| formula | case | theory | remark | result |
|---|---|---|---|---|
| clean AlN(10-10) | reaction N2H4(g) → NH2* + NH2* (dissociative adsorption; NH2 goes to the Al atom and NH2 to the N atom) at two top atoms that face each other across a trough (bare Al and bare N), 1.23 nm² cell | r2SCAN+rVV10 | - | length of the new N-Al bond in the product 2.11 Å; length of the new N-N bond in the product 1.48 Å |
| α-AlF3(01-12) at its fivefold site | ligand transfer F* + Si(CH3)3(NMe2) → NMe2* + SiF(CH3)3, which hands NMe2 to a top Al atom (originally bonded to 5 F), 1.92 nm² cell | r2SCAN+rVV10 | the product has a lower form | length of the new N-Al bond in the product 1.82 Å |